Simulation summary

intermetallic Co3AuAl4 [P4/mmm, No. 123] by r2SCAN → (ρλ)_max (worst transport axis) 14.3 ×10⁻¹⁶ Ω m², current spin polarization 68 %
rhodium copper germanide RhCuGe2 [Pmc21, No. 26] by r2SCAN → (ρλ)_max (worst transport axis) 44.8 ×10⁻¹⁶ Ω m²